Simulation summary

ordered Hf₀.₅Ti₀.₅Pt (Amm2, no. 38) by r2SCAN → nearest-neighbour bond length d(Hf–Pt) 2.66 Å, nearest-neighbour bond length d(Ti–Pt) 2.69 Å
CsRh₂F₇ (C2/c, no. 15) by r2SCAN → nearest-neighbour bond length d(Rh–F) 1.90 Å, nearest-neighbour bond length d(Cs–F) 2.85 Å
lanthanum dicarbide (LaC₂) (C2/c, no. 15) by r2SCAN → shortest C–C bond length 1.28 Å, nearest-neighbour bond length d(La–C) 2.59 Å
Nb₂P (Pmma, no. 51) by r2SCAN → nearest-neighbour bond length d(Nb–P) 2.46 Å
C9H6N2O3 (P21/c) by r²SCAN+rVV10 → nearest-neighbour bond length d(C–H) 1.08 Å, nearest-neighbour bond length d(O–N) 1.22 Å, shortest C–C bond length 1.37 Å
Sr4ZnIn2 (R-3m) by r2SCAN → nearest-neighbour bond length d(Sr–In) 3.44 Å, nearest-neighbour bond length d(Sr–Zn) 3.44 Å
NaPdCl₄ (P2₁/c, no. 14) by r²SCAN+rVV10 → nearest-neighbour bond length d(Pd–Cl) 2.33 Å, nearest-neighbour bond length d(Na–Cl) 2.74 Å
Fe5Rh6Cu (Cmmm) by r2SCAN → nearest-neighbour bond length d(Fe–Rh) 2.55 Å, nearest-neighbour bond length d(Rh–Cu) 2.61 Å
Y2Pd21Si6 (Fm-3m) by r2SCAN → nearest-neighbour bond length d(Pd–Si) 2.37 Å, shortest Pd–Pd bond length 2.67 Å, nearest-neighbour bond length d(Y–Pd) 2.82 Å
Ca₂FeCrO₅ (Pnma, no. 62) by r²SCAN+U → nearest-neighbour bond length d(Fe–O) 1.86 Å, nearest-neighbour bond length d(Cr–O) 1.96 Å, nearest-neighbour bond length d(Ca–O) 2.32 Å
Hf₂Ga (P6₃/mmc, no. 194) by r2SCAN → nearest-neighbour bond length d(Hf–Ga) 2.76 Å, shortest Hf–Hf bond length 2.90 Å
BaCaPd4In2 (P-6m2) by r2SCAN → nearest-neighbour bond length d(Pd–In) 2.72 Å, nearest-neighbour bond length d(Ca–Pd) 2.86 Å, nearest-neighbour bond length d(Ba–Pd) 3.37 Å
KNaTeO4 (P21/m) by r2SCAN → nearest-neighbour bond length d(Te–O) 1.81 Å, nearest-neighbour bond length d(Na–O) 2.34 Å, nearest-neighbour bond length d(K–O) 2.62 Å
Ag4Br2Cl2F (C2/m) by r²SCAN+rVV10 → nearest-neighbour bond length d(Ag–F) 2.51 Å, nearest-neighbour bond length d(Ag–Cl) 2.52 Å, nearest-neighbour bond length d(Ag–Br) 2.64 Å
Pd3Al (P4/mbm) by r2SCAN → nearest-neighbour bond length d(Pd–Al) 2.51 Å
Rb₂YNpS₄ (P2/m, no. 10) by r²SCAN+rVV10 → nearest-neighbour bond length d(Y–S) 2.77 Å, nearest-neighbour bond length d(Np–S) 2.82 Å, nearest-neighbour bond length d(Rb–S) 3.29 Å
ordered Sr₀.₂₅Ca₀.₇₅Au (P4/mmm, no. 123) by r2SCAN → nearest-neighbour bond length d(Ca–Au) 3.11 Å, nearest-neighbour bond length d(Sr–Au) 3.23 Å
RaSiO3 (P212121) by r2SCAN → nearest-neighbour bond length d(Si–O) 1.60 Å, nearest-neighbour bond length d(Ra–O) 2.71 Å
ordered Ba₀.₅Sr₀.₅La₂O₄ (Pmc2₁, no. 26) by r2SCAN → nearest-neighbour bond length d(La–O) 2.32 Å, nearest-neighbour bond length d(Sr–O) 2.56 Å, nearest-neighbour bond length d(Ba–O) 2.81 Å
Cu₃NiS₄ (I4̄2m, no. 121) by r2SCAN → nearest-neighbour bond length d(Ni–S) 2.18 Å, nearest-neighbour bond length d(Cu–S) 2.25 Å
BaCaNiF₇ (P2₁/c, no. 14) by r²SCAN+U → nearest-neighbour bond length d(Ni–F) 1.84 Å, nearest-neighbour bond length d(Ca–F) 2.20 Å, nearest-neighbour bond length d(Ba–F) 2.59 Å
KMoO₂F₃ (Imma, no. 74) by r2SCAN → nearest-neighbour bond length d(Mo–O) 1.69 Å, nearest-neighbour bond length d(Mo–F) 1.92 Å, nearest-neighbour bond length d(K–O) 2.73 Å
La5Ag2C2 (Pbam) by r2SCAN → shortest C–C bond length 1.38 Å, nearest-neighbour bond length d(La–C) 2.40 Å, nearest-neighbour bond length d(La–Ag) 3.13 Å
AgNpBr5 (C2/c) by r²SCAN+rVV10 → nearest-neighbour bond length d(Ag–Br) 2.61 Å, nearest-neighbour bond length d(Np–Br) 2.71 Å
Li₇Ge₂ (Cmmm, no. 65) by r2SCAN → shortest Li–Li bond length 2.53 Å, nearest-neighbour bond length d(Li–Ge) 2.65 Å
IrCu₇Zn₃ (Cm, no. 8) by r2SCAN → nearest-neighbour bond length d(Cu–Zn) 2.41 Å, shortest Cu–Cu bond length 2.43 Å, nearest-neighbour bond length d(Ir–Zn) 2.55 Å
Pt₁₅AlSn₄ (P4/mmm, no. 123) by r2SCAN → nearest-neighbour bond length d(Pt–Al) 2.74 Å, shortest Pt–Pt bond length 2.74 Å, nearest-neighbour bond length d(Pt–Sn) 2.83 Å
Pd₈ZnSb₂ (C2/m, no. 12) by r2SCAN → nearest-neighbour bond length d(Pd–Zn) 2.58 Å, nearest-neighbour bond length d(Pd–Sb) 2.61 Å
Ba₂Zn₄Ga (P2₁/m, no. 11) by r2SCAN → nearest-neighbour bond length d(Zn–Ga) 2.52 Å, shortest Zn–Zn bond length 2.55 Å, nearest-neighbour bond length d(Ba–Zn) 3.26 Å, nearest-neighbour bond length d(Ba–Ga) 3.35 Å
Pd₄CuSb (Cmmm, no. 65) by r2SCAN → nearest-neighbour bond length d(Pd–Cu) 2.65 Å, nearest-neighbour bond length d(Pd–Sb) 2.65 Å
Ca₂Au₄Zn₃Ge (P4̄m2, no. 115) by r2SCAN → nearest-neighbour bond length d(Au–Zn) 2.49 Å, nearest-neighbour bond length d(Au–Ge) 2.60 Å, nearest-neighbour bond length d(Ca–Au) 3.33 Å
Cr₂CoRh (Pmmm, no. 47) by r2SCAN → shortest Cr–Cr bond length 2.57 Å, nearest-neighbour bond length d(Cr–Co) 2.58 Å, nearest-neighbour bond length d(Cr–Rh) 2.64 Å